As diffusion along the Σ5 (310)[001] symmetric tilt grain boundary in fcc Cu was studied in PBEsol (remark: the same calculation in r2SCAN missed its lab check), where its segregation energy from its most stable site in bulk Cu (negative if bound) equals -0.60 eV.